Compound; Symmetry; Case; Theory; Remark; Result; experiment
nickel chloride (NiCl3); R-3; -; r2SCAN+rVV10; -; "D_calc 3.62 g/cm^3; cohesive energy (E_coh) 2.95 eV atom⁻¹"; -
GdAuSn intermetallic; F-43m; -; r2SCAN; -; "largest local moment 7.07 μB; net magnetization 0.00 T; energy gain of the FM state over the most stable alternative spin configuration -14 meV per magnetic atom"; -
Zr2NH; P3m1; -; r2SCAN; -; average volume per atom 12.5 Å3/atom; -
LiFe2SbO6; Fdd2; -; r2SCAN+U; -; "largest local moment 3.97 μB; net magnetization 0.00 T; energy gain of the FM state over the most stable alternative spin configuration -15 meV per magnetic atom"; -
La2Cu11Zn6; R-3m; -; r2SCAN; -; average volume per atom 14.8 Å3/atom; -
YCu2Ge2; I4/mmm; -; r2SCAN; -; total magnetic moment per atom 0.00 μB per atom; -
lithium tin nitride (LiSnN); R3m; -; r2SCAN; -; average volume per atom 15.4 Å3/atom; -
niobium molybdenum boride (Nb2MoB2); Cmmm; -; PBE; -; total magnetic moment per atom 0.00 μB per atom; -
RbAsS2; R-3m; -; r2SCAN; -; total magnetic moment per atom 0.00 μB per atom; -
gadolinium platinum arsenide (GdPtAs); P6_3mc; -; r2SCAN; -; "shear modulus μ 45 GPa; modulus of elasticity 119 GPa"; -
YAuIn; P-62m; -; r2SCAN; -; ΔHf -0.87 eV atom⁻¹; -
RbCu2As4; I4/mmm; -; r2SCAN+rVV10; -; "D_calc 5.44 g/cm^3; cohesive energy (E_coh) 3.24 eV atom⁻¹; N(EF) 0.18 per eV per atom"; -
lithium manganese silver phosphide (Li2MnAgP2); P4/nmm; -; r2SCAN; -; "largest local moment 3.86 μB; net magnetization 0.00 T; Fermi-level spin polarization magnitude 0.0 %; energy gain of the FM state over the most stable alternative spin configuration -451 meV per magnetic atom"; -
Li2CuF4; P21/c; -; r2SCAN; the magnetic order is undecided; total magnetic moment per atom 0.00 μB per atom; -
yttrium hafnium oxide (Y2HfO5); Cm; -; HSE06; -; ΔHf -3.56 eV atom⁻¹; -
TlCrF4; P4/mbm; -; r2SCAN; -; magnetization μ_0M (r2SCAN) 0.00 T; -
GaSeBr; Pnnm; start: r²SCAN; G0W0 from r2SCAN; -; "lowest direct r2SCAN+G0W0 bandgap 3.91 eV; energy difference between the lowest direct and fundamental quasiparticle gaps (G₀W₀, r²SCAN starting point) 0.00 eV"; -
cesium rubidium potassium sulfide (CsRb2KS4); C2; -; derived from G0W0 from HSE06; -; band gap increase from HSE06 to G0W0 1.48 eV; -
FeNiP; P-62m; -; r2SCAN; -; average volume per atom 10.9 Å3/atom; -
potassium ytterbium manganese oxide (KYbMn2O6); Cmmm; -; r2SCAN; -; "largest local moment 2.36 μB; net magnetization 0.00 T"; -
lithium strontium sulfide (Li2SrS2); P-3m1; -; r2SCAN+rVV10; -; "D_calc 2.72 g/cm^3; formation energy with respect to competing phases 20 meV atom⁻¹; cohesive energy (E_coh) 4.14 eV atom⁻¹"; -
holmium silver selenide (HoAgSe2); P2_1/c; -; r2SCAN; -; "D_calc 7.86 g/cm^3; formation energy with respect to competing phases 82 meV atom⁻¹"; HoAgSe2 (tetragonal, AgYbS2 type, I41md): density 7.42 g/cm³ (X-ray)
sodium chloride (NaCl3); Pa-3; -; HSE06; -; calculated bandgap 4.08 eV; -
stephanite (Ag5SbS4); -; -; PBE; -; total magnetic moment per atom 0.00 μB per atom; -